Compound & Space group & System & Functional & Remark & Result \\
\hline
BaYAgTe3 & Cmcm & N on Te's site, site 4c at 0 0.08 0.25, in the growth that favours it most & r²SCAN+rVV10 with HSE06 band edges & - & formation energy with Fermi level in mid gap 2.31 eV \\
UCr2Al20 & Fd-3m & (110) surface, ending in half a plane of CrAl over 2 Al & DFT (r2SCAN) & - & work function 4.26 eV \\
Ag3TaS4 & P-43m & Ag interstitial (Ag_i), in the growth environment that most promotes this defect & r²SCAN+rVV10 with HSE06 band edges & further charges may be stable & formation energy with Fermi level in mid gap 1.19 eV \\
U2O3Br4 & C2/m & - & r²SCAN+rVV10 & - & layer electron affinity 5.78 eV; layer thickness between outermost nuclei 6.74 Å; layer spacing in the crystal 8.25 Å; shortest contact between layers 3.80 Å \\
tetragonal Nb5Ge3 & - & Sn in dilute solid solution & DFT (r2SCAN) & it replaces Ge; with a chemical potential of -1.01 eV for the replaced atom & heat of solution from its element 0.05 eV \\
orthorhombic LaYO3 & Pnma & Zr on Y's site & hybrid DFT (HSE06) & - & transition level above valence band (+1/0) 5.38 eV; transition level below conduction band (+1/0) 0.95 eV; transition level above valence band (0/-2) 5.47 eV; transition level below conduction band (0/-2) 0.86 eV; transition level above valence band (-2/-3) 5.59 eV; transition level below conduction band (-2/-3) 0.74 eV \\
LaMnTeO6 & C2/c & (011) surface, ending in 2 O over 2 O and MnTe, from the bulk band edges & hybrid DFT (HSE06) & - & electron affinity 3.86 eV \\
ZrSi2O6 & C2/c & Al on Si's site, in the growth that favours it most & r²SCAN with HSE06 band edges & further charges may be stable & formation energy with Fermi level in mid gap 0.38 eV \\
hexagonal BN & - & vacancy-B pair (VN–BN) & DFT (r2SCAN) & B_N–v_N(-1) has rearranged away from the named sites & transition level above valence band (0/-1) 2.98 eV \\
Mg5ZnO6(10-1) & C2/m & top layer Mg5ZnO6, then Mg5ZnO6 & DFT (r2SCAN) & - & outer atoms move out from slab middle (O) 0.02 Å; outer atoms move out from slab middle (Mg) -0.03 Å; outer atoms move out from slab middle (Zn) -0.02 Å \\
alpha-GeTe & - & Ti at the Ge position (TiGe) & r²SCAN+rVV10 with HSE06 band edges & - & unpaired electrons (charge +2) 0.00; unpaired electrons (charge +1) 1; unpaired electrons (charge 0) 2 \\
HgGa4As4Se & R3m & small electron polaron & r²SCAN+rVV10 & no self-trapped carrier was found & trapping energy 0.00 eV \\